r²SCAN+rVV10 run on orthorhombic CsCeCuS3 (Cmcm, #63) finished: decomposition energy for release of solid S = 1.24 eV per S atom, first-stage gravimetric sulfur release capacity = 7.4 %
r2SCAN meta-GGA run on Hf2Be3Ga (R-3m), no spin finished: formation energy per atom = -0.2 eV atom⁻¹